We ran r²SCAN+rVV10 on the etch step H(g) → H (on its neighbour Si), with the surface's Si-Si parted (the first reaction of H• near the Ge-Si dimer bond of (*Ge)2(*SiH)GeH) on 2×1-reconstructed Si<sub>0.5</sub>Ge<sub>0.5</sub>(100) surface, one H per dimer atom (1.22 nm² surface cell) (remark: not checked against measurements; one random arrangement of the alloy) and found that its reaction energy relative to the separated reactants is -1.03 eV.
We ran rev-vdW-DF2//r²SCAN+rVV10 on the reaction O-H* + Hf(OtBu)4 → O-Hf(OtBu)3* + tBuOH (Hf(OtBu)4 = tetrakis(tert-butoxo)hafnium) at a full inhibitor layer of acetylacetone (enol) (bound by Hacac + OH* → C5H7O2* + H2O; 3.3 per nm²), less one molecule per cell, on amorphous HfO<sub>2</sub> surface bearing 6.7 OH groups per nm² (1.19 nm² supercell) (remark: not checked against measurements; a surface atom is drawn up, over an unknown barrier; one patch of a glass that a learned potential made) and found that its energy change of reaction from isolated reactants to adsorbed products is 0.93 eV and its reaction energy from the separated reactants to the separated products is 1.15 eV.